Computed values

Compound; Case; Theory; Interatomic distance R(Pt-O) for the bond cleaved during the reaction [Å]; Pt-O Mayer bond order (bond broken by the reaction); Interatomic distance R(H-Si) for the bond cleaved during the reaction [Å]; H-Si Mayer bond order (bond broken by the reaction); r(Pt–Si) for the bond made in the reaction [Å]; Pt-Si Mayer bond order (bond formed by the reaction)
the product complex of the gas-phase silylation Pt(acac)2 + SiH4 → Pt(SiH3)(acac) + Hacac; "singlet; Hacac: acetylacetone (enol), acac: acetylacetonate"; ωB97X-D3(BJ); 2.02; 0.49; 2.92; 0.03; 2.29; 1.14